Q: What does DFT (PBEsol) give for HfNb₂O₇ [Pa3̄, cubic] (remark: without LO-TO splitting)?
A: The highest phonon wavenumber at q = 0 (without LO–TO splitting) is 984 1/cm.

Task: estimate the HSE06 hybrid DFT result for NiCuAl2 [R3m] (remark: without LO-TO splitting).
Answer: highest phonon wavenumber at q = 0 (without LO–TO splitting) 333 1/cm